Calculated properties

With r2SCAN, we obtain for Li2GeS3 in Cmc21, #36 an ε(0) of 7.0.

Calculations on YC in C2/m, #12 with r2SCAN yield a volume per atom of 16.5 Å³ per atom.